formula; space group; method; volume per atom [Å³/atom]
gamma′-Ni3Al; Pm-3m; PBE+D3; 11